First-principles data

Crystal  System  Method  Remark  Result
cleavage of the Si–Ge bond by aqueous F⁻ in the SiHF2-GeH3 cluster model of SiGe  3 further explicit waters, etchant at 1 mol/L, associative path  DLPNO-CCSD(T)/CBS//B3LYP-D4 plus ωB97M-V/SMD solvation  this method missed its lab check; the change with temperature is unreliable; ωB97M-V's barriers for Ge and SiGe are far above those from measured etch rates  log10 of the Eyring rate per bond in s⁻¹ (80 °C, 1 mol/L of etchant) 4.1
the aqueous cleavage of the Si-O bond of Si(OSiH3)(OH)2-OSiH3 (a cluster model of SiO2) by HO2⁻ (keeping its O-O bond)  3 further explicit waters, etchant at 1 mol/L, associative path  r²SCAN-D4/SMD//B3LYP-D4  this method missed its lab check; the change with temperature is unreliable  log10 of the Eyring rate per bond in s⁻¹ (80 °C, 1 mol/L of etchant) 2.8
acid-hydrolytic rupture of the Si–N linkage of Si(NHSiH3)(NH2)2-NH2 (a molecular model of silicon nitride) by H3O⁺ in aqueous media  3 further explicit waters, etchant at 1 mol/L, associative path  LC-ωPBE-D3(BJ)/SMD//B3LYP-D4  this method missed its lab check; the change with temperature is unreliable; ωB97M-V's Si-N barriers are far below those from measured etch rates  log10 of the Eyring rate per bond in s⁻¹ (80 °C, 1 mol/L of etchant) 8.7; log10 of the Eyring rate per bond in s⁻¹ (160 °C, 1 mol/L of etchant) 9.5
the aqueous cleavage of the Si-Si bond of Si(OH)3-SiH3 (a cluster model of silicon) by OH⁻  4 further explicit waters, etchant at 1 mol/L, associative path  PBE0-D3(BJ)/SMD//B3LYP-D4  this method missed its lab check; the change with temperature is unreliable  log10 of the Eyring rate per bond in s⁻¹ (80 °C, 1 mol/L of etchant) 3.9
hydrolytic cleavage of the aluminum–oxygen bond of the Al2O3 model compound Al(OH)2(H2O)-OAl(OH)2(H2O) by H3O⁺ in aqueous acid  3 further explicit waters, etchant at 1 mol/L, hydrolysis  DLPNO-CCSD(T)/CBS//B3LYP-D4 plus ωB97M-V/SMD solvation  this method missed its lab check; the change with temperature is unreliable; the metal has fewer neighbors than in many solids, so may react far more easily than its film; the metal may hold too few waters; ωB97M-V's barriers on metals are below measured ones; forms with a further bridge, which can be much lower, were left out  log10 of the Eyring rate per bond in s⁻¹ (80 °C, 1 mol/L of etchant) 3.9; log10 of the Eyring rate per bond in s⁻¹ (160 °C, 1 mol/L of etchant) 5.2
the aqueous cleavage of the Si-O bond of Si(CH3)3-OSi(OH)3 (a cluster model of a silylated oxide or low-k film) by H2SO4  3 further explicit waters, etchant at 1 mol/L, its parts already together, direct path with no adduct  LC-ωPBE-D3(BJ)/SMD//B3LYP-D4  this method missed its lab check; the change with temperature is unreliable  log10 of the Eyring rate per bond in s⁻¹ (80 °C, 1 mol/L of preassociated etchant) -3.7; log10 of the Eyring rate per bond in s⁻¹ (160 °C, 1 mol/L of preassociated etchant) -2.4
OH⁻-induced splitting of Ge(SiH3)(OH)2-SiH3 (SiGe model cluster) at its Ge–Si bond under aqueous conditions  3 further explicit waters, etchant at 1 mol/L, associative path  LC-ωPBE-D3(BJ)/SMD//B3LYP-D4  this method missed its lab check; the change with temperature is unreliable; ωB97M-V's barriers for Ge and SiGe are far above those from measured etch rates  log10 of the Eyring rate per bond in s⁻¹ (80 °C, 1 mol/L of etchant) -2.0
cleavage of the Ge–Si bond by aqueous F⁻ in the GeHF2-SiH3 cluster model of SiGe  3 further explicit waters, etchant at 1 mol/L, associative path  ωB97M-V/C-PCM//B3LYP-D4  this method missed its lab check; the change with temperature is unreliable; B3LYP-D4 and ωB97M-V disagree, so the saddle may be misplaced; ωB97M-V's barriers for Ge and SiGe are far above those from measured etch rates  log10 of the Eyring rate per bond in s⁻¹ (80 °C, 1 mol/L of etchant) -8.5
Si–N bond cleavage by aqueous OH⁻ in the silicon nitride cluster model Si(NHSiH3)2(NH2)-NH2  3 further explicit waters, etchant at 1 mol/L, associative path  PBE0-D3(BJ)/SMD//B3LYP-D4  this method missed its lab check; the change with temperature is unreliable; ωB97M-V's Si-N barriers are far below those from measured etch rates  log10 of the Eyring rate per bond in s⁻¹ (80 °C, 1 mol/L of etchant) 2.0
the aqueous oxidation of the Ge-Si bond of Ge(SiH3)(OH)2-SiH3 (a cluster model of SiGe) by H2O2 with HCl  3 further explicit waters, etchant at 1 mol/L, its parts already together, multistep oxidation  PBE0-D3(BJ)/SMD//B3LYP-D4  this method missed its lab check; the change with temperature is unreliable; ωB97M-V's barriers for Ge and SiGe are far above those from measured etch rates  log10 of the Eyring rate per bond in s⁻¹ (80 °C, 1 mol/L of preassociated etchant) -0.3
Sn-O bond-breaking step in wet etching of SnO2 (modeled by the Sn(OH)3-OSn(OH)3 cluster) by liquid water  2 further explicit waters, in pure water, hydrolysis  r²SCAN-D4/SMD//B3LYP-D4  this method missed its lab check; the change with temperature is unreliable; rough, as its top isn't a saddle; the metal has fewer neighbors than in many solids, so may react far more easily than its film; the metal may hold too few waters; ωB97M-V's barriers on metals are below measured ones; forms with a further bridge, which can be much lower, were left out  log10 of the Eyring rate per bond in s⁻¹ (80 °C, in pure water) 6.7; log10 of the Eyring rate per bond in s⁻¹ (160 °C, in pure water) 7.7
the aqueous cleavage of the Hf-O bond of Hf(OH)3-OAl(OH)2(H2O) (a cluster model of doped or mixed HfO2) by HF with H3O⁺  3 further explicit waters, etchant at 1 mol/L, its parts already together, a path on which the metal first binds the new group  PBE0-D3(BJ)/SMD//B3LYP-D4  this method missed its lab check; the change with temperature is unreliable; the metal has fewer neighbors than in many solids, so may react far more easily than its film; the metal may hold too few waters; ωB97M-V's barriers on metals are below measured ones; forms with a further bridge, which can be much lower, were left out  log10 of the Eyring rate per bond in s⁻¹ (80 °C, 1 mol/L of preassociated etchant) 6.1
the aqueous oxidation of the Ge-Si bond of GeH(SiH3)F-SiH3 (a cluster model of SiGe) by H2O2  3 further explicit waters, etchant at 1 mol/L, multistep oxidation  LC-ωPBE-D3(BJ)/SMD//B3LYP-D4  this method missed its lab check; the change with temperature is unreliable; ωB97M-V's barriers for Ge and SiGe are far above those from measured etch rates  log10 of the Eyring rate per bond in s⁻¹ (80 °C, 1 mol/L of etchant) -7.5
aqueous cleavage of the Si-O bond of Si(CH3)2(CH2OC(O)(C(CH3)(=CH2)))-OCH3 by OH⁻  3 further explicit waters, etchant at 1 mol/L, associative path  PBE0-D3(BJ)/SMD//B3LYP-D4  this method missed its lab check; the change with temperature is unreliable  log10 of the Eyring rate per bond in s⁻¹ (80 °C, 1 mol/L of etchant) 2.2
the aqueous cleavage of the Si-Si bond of SiF-Si across the dimer of a nine-atom cage cut from Si(100) and capped with H (a cluster model of silicon) by HF2⁻  3 further explicit waters, etchant at 1 mol/L, associative path  ωB97M-V/C-PCM//B3LYP-D4  this method missed its lab check; the change with temperature is unreliable  log10 of the Eyring rate per bond in s⁻¹ (80 °C, 1 mol/L of etchant) 3.0
the aqueous cleavage of the Si-O bond of SiH(OSiH3)2-OSiH3 (a cluster model of hydrogen silsesquioxane) by water (helped by H3PO4)  3 further explicit waters, etchant at 1 mol/L, associative path  r²SCAN-D4/SMD//B3LYP-D4  this method missed its lab check; the change with temperature is unreliable  log10 of the Eyring rate per bond in s⁻¹ (80 °C, 1 mol/L of etchant) 0.8; log10 of the Eyring rate per bond in s⁻¹ (160 °C, 1 mol/L of etchant) 1.0